Calculated properties

crystal & space group & case & method & remark & E$_f$ [eV/atom] \\
\hline
Sn$_3$C & #156 & - & PBE & - & 0.5 \\
Sn$_2$AsPCl$_2$ & - & two-dimensional crystal & PBEsol & - & -0.4 \\
Pt$_4$CuAl$_{10}$ & #139 & - & PBE & - & -0.8 \\
FeNi$_3$B$_2$ & #42 & - & LDA & doubtful: it includes the strain energy of another functional's geometry & -0.3 \\